{"compound": "CHf6N2", "space_group": "P-31m, no. 162", "method": "r²SCAN, from the optical spectrum", "plasma frequency of the Drude term [eV]": 2.61}
{"compound": "TiTaMo", "space_group": "I4mm", "method": "r²SCAN+rVV10, from the optical spectrum", "plasma frequency of the Drude term [eV]": 5.46}
{"compound": "tantalum selenide (Ta3Se)", "space_group": "P4/nmm, no. 129", "method": "r²SCAN, from the optical spectrum", "plasma frequency of the Drude term [eV]": 3.98}
{"compound": "niobium silicide (Nb6Si5)", "space_group": "Ibam, no. 72", "method": "r²SCAN, from the optical spectrum", "plasma frequency of the Drude term [eV]": 2.55}
{"compound": "yttrium indium oxide (Y6In2O)", "space_group": "Fm-3m, no. 225", "system": "wavelength: 555, thickness: 200", "method": "PBEsol, from the optical spectrum", "plasma frequency of the Drude term [eV]": 2.98}
{"compound": "magnesium hafnium nitride (MgHf3N4)", "space_group": "Pm-3m, no. 221", "system": "wavelength: 633, thickness: 10", "method": "PBEsol, from the optical spectrum", "plasma frequency of the Drude term [eV]": 6.64}
{"compound": "tantalum niobium boride (Ta4NbB6)", "space_group": "Cmmm, no. 65", "method": "r²SCAN, from the optical spectrum", "plasma frequency of the Drude term [eV]": 5.19}
{"compound": "YCu2Sn2", "space_group": "P4/nmm", "method": "r²SCAN, from the optical spectrum", "plasma frequency of the Drude term [eV]": 4.81}
{"compound": "TaW2 intermetallic", "space_group": "P63/mmc, no. 194", "method": "r²SCAN, from the optical spectrum", "plasma frequency of the Drude term [eV]": 3.56}
{"compound": "Mn2AgZn9", "space_group": "P4/mmm", "method": "r²SCAN, from the optical spectrum", "plasma frequency of the Drude term [eV]": 3.88}
{"compound": "Bi4Sb3Te", "space_group": "Pm, no. 6", "method": "r²SCAN, from the optical spectrum", "plasma frequency of the Drude term [eV]": 5.63}
{"compound": "tin niobium selenide (SnNbSe2)", "space_group": "P-6m2, no. 187", "method": "r²SCAN, from the optical spectrum", "plasma frequency of the Drude term [eV]": 3.91}